Sn2 Sr1 Te3 (Pmc21, no. 26), (110) surface plane, 12.1 Å slab by BEEF-vdW (remark: doubtful: it includes the strain energy of another functional's geometry) -> specific surface energy 0.3 J m-2
Al1 Au2 Pd2 (I4/mmm, no. 139), (110) surface plane, 8.2 Å slab by LDA -> specific surface energy 1.8 J m-2
Ba4 Cl1 Sb1 Te2 (I4/mmm, no. 139), (100) surface plane, 3.4 Å slab by HSE -> specific surface energy 0.3 J m-2
Co2 Si2 Y1 (I4/mmm, no. 139), (100) surface plane, 5.7 Å slab by PET-OMAD-S (machine-learned potential) -> specific surface energy 2.3 J m-2